DFT results

Q: What does DFT-r2SCAN give for a neutral C-site vacancy (next to 6 Hf) in Hf3ZrC4 [Pm-3m, cubic] (64 atoms per supercell) (remark: doubtful: the k-mesh, or the interpolation on it, may be too coarse)?
A: The density of states N(E) averaged over approximately E_F ± 0.4 eV is 0.126 states/eV per atom.

Task: estimate the DFT-HSE06 result for N at the S position (site 5 of 6) in Cd3HgZn2S6 [P3m1, trigonal] (substituted fraction x = 1/18) (remark: doubtful: it includes the strain energy of another functional's geometry).
Answer: substitutional energy 4.6 eV

Task: estimate the DFT-r2SCAN result for a neutral Ag-on-Cu antisite in AgCu4Zn8 [C2/m] (26-atom cell, from the pure elements).
Answer: E_f 0.7 eV

Task: estimate the DFT (LDA) result for a neutral native Zr interstitial in Sc4ZrO [P-1, triclinic] (relative to the pure elements, supercell of 36 atoms) (remark: doubtful: it includes the strain energy of another functional's geometry).
Answer: E_f 1.2 eV

Task: estimate the DFT-r2SCAN result for InAl3B2P6 [P3m1].
Answer: calculated energy separation between the highest filled and lowest empty states 0.000 eV

Q: What does PET-MAD-S 1.6 (machine-learned potential) give for SnSb3 [R-3m, rhombohedral]?
A: The heat of formation is 0.0 eV/atom.

Task: estimate the r2SCAN+rVV10 result for a sheet of MnPt3O8 [R-3m] (2 layers) (remark: not the ground state).
Answer: mean nearest-neighbor separation 1.964 Å, thickness between the outermost atoms 6.239 Å and mean interlayer distance 4.293 Å

Q: What does DFT-r2SCAN give for a slab cut parallel to the (110) plane of CaYPt2 (around 10 Å in thickness, indices relative to the ordered structure's axes, outermost Ca exchanged for Ba)?
A: The workfunction is 2.5 eV.

Task: estimate the DFT (LDA) result for Mo at the Sb position in Cu3SbTe4 [Pmn2_1, orthorhombic] (substituted fraction x = 1/4).
Answer: density of states N(E) averaged over approximately E_F ± 0.4 eV 0.420 states/eV per atom

Q: What does PBEsol+D3(BJ) give for LaSbP2 (010) [Cm, monoclinic] (11.9 Å thick)?
A: The E_vac − E_VBM is 4.4 eV.

Q: What does r2SCAN+SOC give for neutral antisite Ga on the La sublattice in La2YGaN [P4/mmm, tetragonal] (relative to the pure elements, supercell of 30 atoms) (remark: doubtful: it includes the strain energy of another functional's geometry)?
A: The E_f is 2.3 eV.

Q: What does DFT-HSE06 give for the (100) surface of YCo2Si2 [I4/mmm] (9.6 Å film)?
A: The density of states N(E) averaged over approximately E_F ± 0.2 eV is 0.354 states/eV per atom.